Computed values

Formula	System	Method	Remark	Result
antipolar orthorhombic (Pbca) HfO2	clamped to the polar phase's (111) plane at +1% biaxial strain, in its own lowest orientation	DFT-LDA	not checked against measurements	energy referenced to the polar Pca21 film -14.3 meV per formula unit
gaseous InH2F⁻	doublet, anion of: fluorodihydridoindium	ωB97X-D3(BJ)	-	r(In-H) (center to ligand) 1.789 Å; interatomic distance d(In-F) 2.062 Å; angle between the In–F and In–H bonds 104 deg; angle H-In-H 114 deg